DFT results

Q: What does r²SCAN give for cubic NaGdRhH6 in F-43m?
A: The formation energy is -0.51 eV per atom.

Q: What does r²SCAN give for orthorhombic CsUNpO6 in Imma?
A: The formation energy is -3.13 eV per atom.